DFT results

| Compound | Symmetry | Case | Method | Result |
|---|---|---|---|---|
| Ti2GeO2 | C2/m, no. 12 | - | r2SCAN | formation energy from the elements -2.18 eV per atom |
| Fe2AlO4 | C2/c, no. 15 | - | r²SCAN+U | incompressibility 189 GPa |
| VNi9In2 | P4/mmm, no. 123 | - | r2SCAN | net spin moment 0.12 μB/atom |
| MgFeCu2 | Cm | - | r2SCAN | cell volume per atom 13.7 Å^3/atom |
| In2SiS5 | P2_1, no. 4 | - | r²SCAN+rVV10 | net spin moment 0.00 μB/atom |
| W2MoO7 | P2_1, no. 4 | - | r2SCAN | cell volume per atom 11.5 Å^3/atom |
| B8 AlP | - | - | r²SCAN+rVV10 | shear modulus G 58 GPa; modulus of elasticity in tension 149 GPa |
| Cu2AuSn | Pmmn, no. 59 | - | r2SCAN | incompressibility 114 GPa |
| GaV2O4 | P2/c | - | r²SCAN+U | net spin moment 0.00 μB/atom |
| V2CuSn | P21/m | - | r2SCAN | cell volume per atom 15.1 Å^3/atom |
| Mg3SeS2 | Cc, no. 9 | - | r2SCAN | shear modulus G 20 GPa; modulus of elasticity in tension 54 GPa |
| TaOI2Br | Cm, no. 8 | (1 0 0)-oriented surface | r²SCAN+rVV10 | specific surface energy 0.16 J m-2 |
| Rh7IrAl8 | R3m, no. 160 | (10-10)-oriented surface | r2SCAN | specific surface energy 1.89 J m-2 |
| Na15Sn4ReO18F2 | P-1, no. 2 | - | r²SCAN+rVV10 | calculated band gap 2.90 eV |
| HfSnWSe6 | P21/m | - | r²SCAN+rVV10 | net spin moment 0.00 μB/atom |
| Ru3Si | Pmma | - | r2SCAN | mass per unit volume 10.58 g/cm³; energy relative to the most stable decomposition products 51 meV atom⁻¹; cohesive energy per atom 6.17 eV per atom; density of states at the Fermi level 0.57 per eV per atom |